Computed values

When K4ZnP2 in C2221, orthorhombic is calculated with HSE06@PBE, the calculated band gap is 1.82 eV.

When MnHgSSe in P3m1, trigonal (at 2 GPa) is calculated with RPBE, the calculated band gap is 0.00 eV.

We ran DFT (LDA) on Ga3Al3N2P4 in Cm, monoclinic (+1.6% biaxial strain in the (010) plane, other dimensions held) and found that its calculated band gap is 0.00 eV.

When AgYO2 in P63/mmc (-0.5% biaxial strain in the (11-20) plane) is calculated with DFT (PBEsol), the calculated band gap is 2.63 eV.

We ran r²SCAN+SOC on a sheet of Bi2Te3 and found that its calculated band gap is 0.36 eV.

We ran HSE06@PBE on CsRbO in F-43m, cubic and found that its calculated band gap is 3.08 eV.

When a free-standing 2D crystal of Pt3SeS5 (+0.75% biaxial strain in its plane) is calculated with HSE06@PBE, the calculated band gap is 2.49 eV.

When ordered W0.5Mo0.5O3 in Cmm2, orthorhombic (-3% uniaxial strain along [001]) is calculated with rSCAN, the calculated band gap is 1.76 eV.

We ran DFT (PBE) on Mo6PtAl in Pm-3 (-1.5% uniaxial strain along [110]) and found that its calculated band gap is 0.00 eV.

We ran PBE0@PBE on In2GaAlN4 in Pm, monoclinic and found that its calculated band gap is 2.51 eV.

When TiRuAs in P-62m, hexagonal (at 2 GPa) is calculated with RPBE, the calculated band gap is 0.00 eV.

Experiment gives HfO2 (phase not stated) at ambient pressure a band gap of 5.8 eV (approximate). We ran GW (G0W0@PBE) on HfO2 in P42/nmc, tetragonal (at 7.5 GPa) and found that its calculated band gap is 6.31 eV.

When PdFe in Pm-3m is calculated with WC (remark: not the ground state), the calculated band gap is 0.00 eV.

Experiment gives unstrained SiC (6H, P63mc) a band gap of 2.86 eV (298 K, indirect). When 6H-SiC in P63mc (-1.6% biaxial strain in the (0001) plane) is calculated with DFT (PBE), the calculated band gap is 1.92 eV.

We ran DFT (PBEsol) on Al5InSb4As2 in Cm and found that its calculated band gap is 0.50 eV.

When Na2LiSbO4 in P-6m2, hexagonal (-0.5% biaxial strain in the (0001) plane) is calculated with DFT (PBEsol), the calculated band gap is 0.00 eV.

When SnGe2Si3N8 in Pm (+2% uniaxial strain along [001], other dimensions held) is calculated with HSE06@PBE, the calculated band gap is 3.54 eV.

We ran HSE06@PBE on ordered Ge0.25Si0.75O2 in Cmmm, orthorhombic (-3% biaxial strain in the (010) plane) and found that its calculated band gap is 6.28 eV.

When YIn2Ga9N12 in P1, triclinic is calculated with HSE06@PBE, the calculated band gap is 2.28 eV.

When HfGe2N4 in Pm is calculated with DFT (PBE), the calculated band gap is 1.28 eV.

Measurements on unstrained CdO (Fm-3m) find an optical gap of 2.5 eV. We ran HSEsol on CdO in P4/nmm (on the lattice of SnO) and found that its calculated band gap is 0.00 eV.

As measured, Si0.5Ge0.5 (alloy, amorphous) has an optical gap of 1.45 eV (film, hydrogenated a-Si,Ge:H, about 50 at.% Ge, glow discharge, Tauc plot). We ran PBE0@PBE on zinc-blende SiGe in F-43m and found that its calculated band gap is 1.69 eV.

We ran revPBE on ordered Ge0.25Si0.75 in P-4m2, tetragonal and found that its calculated band gap is 0.38 eV.

When Ta3VO10 in Pm, monoclinic (on the lattice of Ta3NbO10) is calculated with hybrid DFT (HSE06), the calculated band gap is 2.90 eV.